Calculations on In on the Al site (InAl) in rhombohedral AlLaO$_3$ with r²SCAN yield a net atomic charge of In from Bader analysis, defect charge state 0 of 1.99 e.